Computed values

According to PET-OMat-S+D3(BJ) (machine-learned potential), schuetteite (Hg3O6S) [P3121, No. 152] ((0001)-plane biaxial strain: -1.2%) has a ΔE vs. the undeformed cell of 2.248 meV per atom and a mean in-plane stress (negative in compression) of -2.019 GPa. At the PBE+D3(BJ) level, BiSe4V [Cm, No. 8] (external pressure of 1 GPa) shows a cell volume per atom of 22.6 Å^3/atom. At the PBE level, niobium phosphide (NbP) [I41md, No. 109] (+3% (110) biaxial strain, out-of-plane dimension fixed) shows a mean NN distance of 2.560 angstrom, a min. P–1NN distance of 2.560 angstrom and a longest P–neighbour distance in the first coordination sphere of 2.626 angstrom. At the PBEsol level, C5Ge3Si4Sn4 [Pm, No. 6] ((100)-plane biaxial strain: -2.25%) shows a cell volume per atom of 16.3 Å^3/atom. At the PET-OMat-S (machine-learned potential) level, GePd4Si3 [R3, No. 146] shows a frequency of the lowest Γ-point optical mode (negative values denote imaginary frequencies) of 66.06 cm⁻¹. At the HSE03 level, O2PbSeZr [P4/mmm, No. 123] (external pressure of 7.5 GPa) shows a calculated bandgap energy of 1.22 eV. According to TPSS, TiSiO4 [Cmmm] (-0.8% biaxial strain in the (010) plane) has a calculated direct band gap of 1.286 eV. According to PBE0, magnesite (magnesium carbonate) [R-3c, No. 167] has a calculated direct band gap of 8.418 eV.